1. CH3 adsorbed on CsCl-type RuSi(110), Ru/Si termination, Si precoverage 14.4 nm⁻², 0.97 nm² cell: rev-vdW-DF2 (remark: the surface itself rearranges; the layer rearranges into a higher form than its reference, and a lower one may exist) net Bader charge on the adsorbate -0.64 e, work function change on adsorption -0.13 eV, highest harmonic wavenumber of the adsorbate 3019 cm-1
2. C interstitial defect in the vicinity of the nitrided SiO2/4H-SiC{0001} polar-face interface, 1.8 Å into the amorphous SiO2 from interface 1, the Si face, (0001), of 4H-SiC against nitrided SiO2, bonded to 1 C + 1 H at charge +2, bonded to 1 C + 2 Si at charge -2: hybrid DFT (HSE06) (remark: one site in one model; a metastable level; the defect moves or rebonds away from this site; this method missed its lab check; includes rebonding) vertical level above valence band of 4H-SiC (charge +1 to 0) 2.45 eV, relaxation energy after the vertical transition (charge +1 to 0) 1.94 eV, mass-weighted displacement ΔQ between the charge states (+1/0) 13.8 amu^½ Å